Computed values

Task: estimate the PBEsol+D3(BJ) result for C24H12B2N4S4 [P-1].
Answer: theoretical direct band gap 0.583 eV

Q: What does hybrid DFT (HSE06) give for ZrLi2Cs2Se4 [C222]?
A: The theoretical direct band gap is 3.551 eV.

Q: What does hybrid DFT (HSE06) give for a two-dimensional (2D) nanosheet of Al2Si2P3Br3?
A: The theoretical direct band gap is 3.382 eV.

Q: What does hybrid DFT (HSE06) give for Ag3ZrF7 [R3m]?
A: The theoretical direct band gap is 3.394 eV and the median photon energy of the optical transitions is 11.63 eV.

Q: What does HSE06+D3 give for C4H5ClN2O4 [P21/c] (at 3 GPa)?
A: The theoretical direct band gap is 4.846 eV.

Q: What does DFT (r2SCAN) give for Ag3P11 [Cm] (-4.5% biaxial strain in the (001) plane, other dimensions held)?
A: The theoretical direct band gap is 1.317 eV.

Q: What does hybrid DFT (HSE06) give for Si3Ge4 [C2/m] (at 2 GPa)?
A: The theoretical direct band gap is 1.550 eV.

Q: What does rMS-RPBEl give for C6H8Al2O4 [P-1] (+2% uniaxial strain along [001])?
A: The theoretical direct band gap is 3.663 eV.